| Compound | System | Method | Remark | Result |
|---|---|---|---|---|
| antipolar orthorhombic (Pbca) Hf0.5Zr0.5O2 doped with 6.25 cat.% Ge | clamped to the polar phase's (111) plane at 0% biaxial strain, in its own lowest orientation, one quasi-random Hf15Zr15Ge2O64 cell | r2SCAN+rVV10 | - | average AIM (Bader) charge of Ge 2.49 e; average AIM (Bader) charge of Hf 2.73 e; average AIM (Bader) charge of Zr 2.69 e; average AIM (Bader) charge of O -1.35 e |
| antipolar orthorhombic (Pbca) Hf0.5Zr0.5O2 with Ge on 6.25% of the cation sites and uncompensated vacancies on 1.56% of the O sites | stress-free, one quasi-random Hf15Zr15Ge2O63 cell | r2SCAN+rVV10 | - | average AIM (Bader) charge of Ge 1.93 e; average AIM (Bader) charge of Hf 2.73 e; average AIM (Bader) charge of Zr 2.69 e; average AIM (Bader) charge of O -1.35 e |
| monoclinic HfO2, space group P21/c, with Ge substituted on 25% of the cation sublattice | stress-free, one quasi-random Hf24Ge8O64 cell | r2SCAN+rVV10 | the monoclinic phase is strongly distorted | average AIM (Bader) charge of Ge 2.53 e; average AIM (Bader) charge of Hf 2.72 e; average AIM (Bader) charge of O -1.34 e |
| antipolar orthorhombic (Pbca) HfO2 doped with 18.8 cat.% Ge | stress-free, one quasi-random Hf26Ge6O64 cell | r2SCAN+rVV10 | - | average AIM (Bader) charge of Ge 2.50 e; average AIM (Bader) charge of Hf 2.73 e; average AIM (Bader) charge of O -1.34 e |